DFT results

DFT-PBEsol run on FeSi (space group Pm-3m) (remark: doubtful) finished: mean Fermi velocity = 1.659 10⁵ m/s
DFT-r2SCAN run on InPb2 (space group I4/mmm) (remark: doubtful) finished: mean Fermi velocity = 11.73 10⁵ m/s
DFT-HSE06 run on Cu2SnSb (space group P-6m2), on the lattice of Ni2SnSb (remark: doubtful) finished: mean Fermi velocity = 10.44 10⁵ m/s
MS-PBEl run on TaPdHg2 (space group P4/mmm), on the lattice of ZrPdHg2 (remark: doubtful) finished: mean Fermi velocity = 3.414 10⁵ m/s
DFT (LDA) run on MgLi3 (space group Pm-3m), on the lattice of MgGa3 (remark: doubtful) finished: mean Fermi velocity = 7.576 10⁵ m/s
DFT-HSE06 run on TiNbMoCo (space group Imm2) finished: mean Fermi velocity = 4.442 10⁵ m/s
DFT-r2SCAN run on Ni2CuAl (space group P2/m) (remark: doubtful) finished: mean Fermi velocity = 3.322 10⁵ m/s
WC run on ScP (space group Pm-3m) (remark: doubtful) finished: mean Fermi velocity = 3.073 10⁵ m/s
TM run on PtVGeSi (space group P4mm) (remark: doubtful) finished: mean Fermi velocity = 3.347 10⁵ m/s
AM05 run on AsSe2 (space group P-3m1) (remark: doubtful) finished: mean Fermi velocity = 7.293 10⁵ m/s
DFT (LDA) run on CaIn2Sb (space group P4/mmm), at 4.5 GPa (remark: doubtful) finished: mean Fermi velocity = 7.589 10⁵ m/s
DFT (LDA) run on FeCoPtNi (space group Pmmm), +1% biaxial strain in the (001) plane (remark: doubtful) finished: mean Fermi velocity = 3.413 10⁵ m/s